Compound	System	Functional	Remark	Result
subsurface interstitial N under the Ir(111) surface	1.7 N atoms/nm², most stable site 2.15 to 4.3 Å deep	BEEF-vdW on rescaled rev-vdW-DF2 geometries	the same calculation in rev-vdW-DF2 missed its lab check on pure metals	incorporation energy of N with μ_N = E(NH3) − 3/2 E(H2) (gas-phase molecules, negative when exothermic) 3.75 eV; relative energy (on-surface nitrogen taken as zero) 3.02 eV
oxygen vacancy near the a-Al2O3/a-InGaZnO4 interface	site with 1 Ga, 2 In and 1 Zn neighbors in amorphous InGaZnO4, 2.5 Å away from interface 2	HSE06	one site in one model; this method missed its lab check	isotropic hyperfine coupling constant A_iso of the 69Ga nucleus with the most spin density, charge state +1 1752.5 MHz
m-zirconium dioxide	H–H complex (H_i–H_i), charge -1, spin 1/2, about C1 symmetry, nucleus: Zr with 7 O at 2.05 to 2.28 Å, 5.72 Å from the atom with the most spin	HSE06	hardly checked against measurements for such a metal; this charge is never the stable one; much of the isotropic part may be the PAW potential's error; the isotropic part is numerically unsure by about 3 MHz; the orbital term is left out, and may be large; the isotropic part lacks core polarization	⁹¹Zr principal hyperfine coupling constant of smallest magnitude -5.09 MHz; ⁹¹Zr principal hyperfine coupling constant of intermediate magnitude -5.87 MHz; A(⁹¹Zr) principal value (largest in magnitude) -6.19 MHz
gaseous Mo(OMe)4	-	PBE0-D3(BJ)	a ground state's spin is unsure	R(Mo-O), central atom-ligand 1.856 angstrom; intrinsic atomic orbital charge on the central Mo 1.28 e; QTAIM charge on the central Mo 2.12 e